Calculated properties

Calculations on the etch step (*Si)2(*SiF)SnF + HF(g) → (*Si)2SnF2 + *SiHF (HF breaking the Sn-Si dimer bond; Sn in place of the reacting Si atom) on dimerized Si(100)-(2×1) with one terminal Si-F bond per dimer atom (1.18 nm² cell) with rev-vdW-DF2//r²SCAN+rVV10 (remark: not checked against measurements) yield an adsorption energy before reaction (negative if bound) of -0.29 eV and a reaction energy (from the separated reactants to the product) of -0.52 eV.
Calculations on the reaction O-SiMe2(NMe2)* + H2O2 → O-SiMe(NMe2)(OMe)* + H2O (oxidant's insertion; following O-H* + SiMe2(NMe2)2 → O-SiMe2(NMe2)* + HNMe2; the grafted Si is bonded to one O of the surface) on α-cristobalite SiO2(101) surface with a single-silanol density of 4.9 nm⁻² (1.63 nm² cell) with ωB97M-V//r²SCAN+rVV10 (remark: not checked against measurements) yield an adsorption energy before reaction (negative if bound) of -0.66 eV, a reaction energy (from the separated reactants to the separated products) of -3.64 eV, a reaction energy (from the separated reactants to the separated products, at the best site found) of -3.84 eV, a reaction energy (from the separated reactants to the adsorbed products, before desorption) of -4.36 eV and a desorption energy of the gaseous product of 0.72 eV.